DFT results

Formula & Case & Method & Remark & Result \\
\hline
cleavage of the Si-N bond in Si(NH$_2$)$_3$-N(SiH$_3$)$_2$ (Si3N4 cluster model) by aqueous HF in the presence of HCl & explicit solvation by 3 extra waters, 1 molar etchant in preassociated form, associative channel & ωB97M-V/C-PCM//B3LYP-D4 & this method missed its lab check; in ωB97M-V/SMD it lies below a neighboring minimum, so is no barrier from that side & TS3 free energy referenced to the free reactants (H transfer, 25 °C) -79.2 kJ mol⁻¹ \\
the aqueous cleavage of the B-N bond of B(OH)2-NHBH2 (a cluster model of boron nitride) by HF & 3 further explicit waters, etchant at 1 mol/L, associative path & DLPNO-CCSD(T)/CBS//B3LYP-D4 plus ωB97M-V/SMD solvation & this method missed its lab check; in ωB97M-V/SMD it lies below a neighboring minimum, so is no barrier from that side & free energy at 25 °C of the third activated complex (cleavage of the B-N bond) with the separated reactants taken as zero 42.0 kJ mol⁻¹ \\
aqueous-phase reaction in which peroxyacetic acid oxidizes the Ge-Ge bond of the germanium model cluster GeF$_3$-GeH$_3$ & explicit solvation by 3 extra waters, 1 molar etchant, oxidation in more than one elementary step & LC-ωPBE-D3(BJ)/SMD//B3LYP-D4 & this method missed its lab check; no saddle was found, so a constrained structure stands in for it & Gibbs free energy of TS3 (Ge-O bond formation) relative to the separated reactants at 25 °C 34.6 kJ mol⁻¹ \\
aqueous cleavage of the Si-O bond of Si(OH)2-O in the ring Si(OH)2O(SiH2O)3 (a cluster model of SiO2) by H3PO4 & microsolvated by 3 extra waters, 1 mol/L etchant, associative route & ωB97M-V/C-PCM//B3LYP-D4 & this method missed its lab check; in ωB97M-V/SMD it lies below a neighboring minimum, so is no barrier from that side & free energy at 25 °C of the third activated complex (cleavage of the Si-O bond) with the separated reactants taken as zero 62.3 kJ mol⁻¹ \\
the aqueous cleavage of the Ga-As bond of Ga(OH)2(H2O)-AsH2 (a cluster model of GaAs) by H3PO4 & no further explicit waters, etchant at 1 mol/L, a path on which the metal first binds the new group & LC-ωPBE-D3(BJ)/SMD//B3LYP-D4 & this method missed its lab check; no saddle was found, so a constrained structure stands in for it; includes the metal's uptake of water; the metal may hold too few waters & free energy at 25 °C of the third activated complex (cleavage of the Ga-As bond) with the separated reactants taken as zero -14.2 kJ mol⁻¹ \\
H$_3$PO$_4$-assisted hydrolysis of the Si–O bond in the SiO$_2$ cluster model Si(OSiH$_3$)$_2$Cl-OSiH$_3$ in aqueous solution & microsolvated by 3 extra waters, 1 mol/L etchant, associative route & PBE0-D3(BJ)/SMD//B3LYP-D4 & this method missed its lab check; in ωB97M-V/SMD it lies below a neighboring minimum, so is no barrier from that side & free energy of the third transition state (2 hydrogen transfers) relative to the isolated reactants at 25 °C 57.8 kJ mol⁻¹; G(TS4) − G(separated reactants) for Si-O cleavage at 25 °C 59.9 kJ mol⁻¹ \\
Si nitride Si-N bond cleavage by HF + H$_3$O⁺ (Si(NHSiH$_3$)$_2$(NH$_2$)-NH$_2$ cluster, water as solvent) & explicit solvation by 3 extra waters, 1 molar etchant in preassociated form, associative channel & LC-ωPBE-D3(BJ)/SMD//B3LYP-D4 & this method missed its lab check; no saddle was found, so a constrained structure stands in for it & free energy at 25 °C of the third activated complex (cleavage of the Si-N bond) with the separated reactants taken as zero -56.6 kJ mol⁻¹ \\
the aqueous cleavage of the In-O bond of In(OH)2(H2O)-OZn(OH)(H2O)2 (a cluster model of an oxide of In, Ga, Zn or Sn, such as IGZO or ITO) by HF with H3O⁺ & 3 further explicit waters, etchant at 1 mol/L, its parts already together, a path on which the metal first binds the new group & PBE0-D3(BJ)/SMD//B3LYP-D4 & this method missed its lab check; in ωB97M-V/SMD it lies below a neighboring minimum, so is no barrier from that side; includes the metal's uptake of water; the metal may hold too few waters; forms with a further bridge, which can be much lower, were left out & free energy at 25 °C of the third activated complex (cleavage of the In-O bond) with the separated reactants taken as zero -61.0 kJ mol⁻¹ \\